Calculated properties

PET-OMat-S (machine-learned potential) predicts that monoclinic Cu₂B₂S₃Se [C2] has an arithmetic mean of the Voigt and Reuss shear moduli of 57.92 GPa, a VRH Young's modulus of 147.1 GPa, a Poisson's ratio (Hill) of 0.270, a polycrystalline longitudinal sound velocity of 6.380 km s⁻¹, a S-wave velocity of the polycrystalline material of 3.582 km s⁻¹ and a Debye temperature Θ_D from the average sound velocity of 482.4 K. PET-OMat-S (machine-learned potential) predicts that ZrMoSi2 [Pmc21] has an arithmetic mean of the Voigt and Reuss shear moduli of 80.48 GPa, a VRH Young's modulus of 207.6 GPa, a max. Γ phonon freq. (computed cell) of 424.7 cm-1, a Poisson's ratio (Hill) of 0.290, a polycrystalline longitudinal sound velocity of 6.534 km s⁻¹ and a S-wave velocity of the polycrystalline material of 3.554 km s⁻¹.